DFT results

A fluorine atom occupying an oxygen lattice site in Ba₂OTe [P4/nmm] (in the growth regime where the defect forms most readily) was studied in r2SCAN+rVV10 with HSE06 band edges (remark: further charges may be stable), where its formation energy E_f of the defect with charge +1 for a Fermi level at the top of the valence band equals -2.65 eV and its formation energy E_f of the defect with charge 0 for a Fermi level at the top of the valence band equals -0.07 eV.